DFT results

amorphous InGaZnO4 of low density (5.24 g/cm³), Ga atom (bonded to 4 O; 3.81 Å from the defect) at an O vacancy holding one H (charge -1; as H on metal; the missing O was bonded to 2 Ga and 2 Zn; nearest metals Ga at 1.8 Å, Zn at 2.5 Å, Ga at 2.9 Å, In at 3.3 Å and Zn at 3.5 Å)
functional: HSE06 on r2SCAN geometries
remark: such values missed their lab check; a learned potential made the glass; it may ionize in a larger cell; metals trap two of the electrons, and in HSE06 such forms are almost never as stable as charge +1; includes a lasting rearrangement of the glass
nuclear quadrupole coupling constant C_Q of ⁷¹Ga: 17.6 MHz